Formula	Symmetry	Theory	Magnetic moment [μ_B/atom]
RhCaTeO6	P312	DFT-r2SCAN	0.11
Cu2EuCa2O4Cl2	I4/mmm	DFT-r2SCAN	0.00
ZnPd9Mn2	P4/mmm	DFT-r2SCAN	0.00
In3Zr12Sb	Pmmm	DFT-r2SCAN	0.16